According to r2SCAN+rVV10, the etch step ClF3(g) → ClF2 (on 1 S and 1 Zn) + F (on 1 Zn) (ClF3 breaking its Cl-F bond) on bare ZnS(110) of the F4̄3m zinc-blende polymorph (surface area of 1.22 nm² per cell) has a F-Cl separation at the saddle point (bond broken in the reaction) of 1.84 Å and a lower bound on the imaginary frequency of the first-order saddle point of 89 cm-1.